We ran r2SCAN meta-GGA on Ni$_{5}$PtSnTe$_{2}$ (space group I4mm) and found that its crystallographic density D$_{x}$ is 9.91 g cm⁻³, its energy above the convex hull of competing phases is 100 meV/atom, its cohesive energy per atom is 4.22 eV atom⁻¹ and its D(E$_{F}$) is 0.53 per eV per atom.
We ran Boltzmann equation in PET-MAD (on a structure that the potential relaxed and DFT didn't) on NaAgSc$_{2}$O$_{4}$ (space group P$\bar{3}$m1) (temperature: 300) and found that its κ-weighted median phonon MFP (MLIP, BTE, 300 K) is 20.7 nm.